DFT results

Formula & Symmetry & Theory & Maximum spin moment within an atomic sphere [μ_B] & Energy of the lowest competing magnetic order relative to the lowest altermagnetic order [meV per magnetic atom] \\
\hline
orthorhombic CsPuTaO6 & Imma & r²SCAN+U & 2.12 & -2.5 \\